First-principles data

[r2SCAN] ZrRuP [P31m], As substituting for P (next to 3 Ru and 6 Zr), 1 in 9: substitutional energy = 0.72 eV
[HSE06] A15 Mo3Pt, substitutional Pb impurity at the Pt site (Pb_Pt), 1 in 8: substitutional energy = 1.88 eV